compound & symmetry & case & method & computed highest occupied to lowest unoccupied eigenvalue gap [eV] \\
\hline
Ge (germanium) & P$\bar{3}$m1, no. 164 & neutral germanium self-interstitial (Ge$_{i}$), 36-atom cell & PBEsol & 0.000 \\